Computed values

the reaction SiH3N(CH3)2* → N(CH3)2* + SiH3* on Ni/Si-terminated NiSi(111) precovered with 1.9 (Cp) per nm², 1.54 nm² cell; harmonic transition-state theory on rev-vdW-DF2 (remark: this method missed its lab check on clean surfaces' barriers; a lower path, on which other bonds change too, may exist; any barrier to entering the layer is left out; may be too fast, as any rise to the separated fragments isn't counted); log10 of the reaction probability per collision from the gas (300 °C, if the layer doesn't block it) -3.8
the reaction HI* → H* + I* on Mo(110) precovered with 4.5 N(CH3)2 per nm², 1.12 nm² cell; harmonic transition-state theory on RPBE//rev-vdW-DF2 (remark: the layer rearranges into a higher form than its reference, and a lower one may exist; any barrier to entering the layer is left out; the saddle is mainly another motion than the bond's breaking); log10 of the reaction probability per collision from the gas (300 °C, if the layer doesn't block it) -9.7
dissociation of adsorbed CH3CH2OH into adsorbed CH2CH2OH and H on O-precovered Ru(0001) (9.8 O atoms per nm²), 1.02 nm² cell; harmonic transition-state theory on optB88-vdW//rev-vdW-DF2 (remark: the same calculation in rev-vdW-DF2 missed its lab check on clean surfaces' barriers; any barrier to entering the layer is left out); log10 of the reaction probability per collision from the gas (300 °C, if the layer doesn't block it) -3.1
elementary step *CH3CH2OH → *CH3CHOH + *H on Ir(111) in the presence of 1.9 adsorbed MeCp per nm², 1.61 nm² cell; harmonic transition-state theory on RPBE//rev-vdW-DF2 (remark: any barrier to entering the layer is left out); log10 of the reaction probability per collision from the gas (300 °C, if the layer doesn't block it) -12.3
dissociation of adsorbed Rh(CH2CHCH2)(CO)2 into adsorbed Rh(CH2CHCH)(CO)2 and H on O-precovered Rh(111) (7.9 O atoms per nm²), 1.01 nm² cell; harmonic transition-state theory on RPBE//rev-vdW-DF2 (remark: the barrier may be too high, as the path starts above the reactants' lowest state; the layer rearranges into a higher form than its reference, and a lower one may exist; the search may have missed a lower arrangement of the layer; may be too fast, as any rise to the separated fragments isn't counted); log10 of the reaction probability per collision from the gas (300 °C, if the layer doesn't block it) -20.4
the reaction Si2Cl6* → SiCl2SiCl3* + Cl* on Si-terminated NbSi2(10-12) precovered with 7.8 Cl per nm², 1.53 nm² cell; harmonic transition-state theory on rev-vdW-DF2 (remark: this method missed its lab check on clean surfaces' barriers; the surface itself rearranges; counts from the reactant's rearranged layer; only an estimate, as no saddle converged; may be too fast, as any rise to the separated fragments isn't counted); log10 of the reaction probability per collision from the gas (300 °C, if the layer doesn't block it) -21.4
dissociation of adsorbed RhCl3 into adsorbed RhCl2 and Cl on CH3-precovered Al/Rh-terminated RhAl(110) (7.9 CH3/nm²), 1.01 nm² cell; harmonic transition-state theory on rev-vdW-DF2 (remark: this method missed its lab check on clean surfaces' barriers; any barrier to entering the layer is left out; may be too fast, as any rise to the separated fragments isn't counted); log10 of the reaction probability per collision from the gas (300 °C, if the layer doesn't block it) 0.0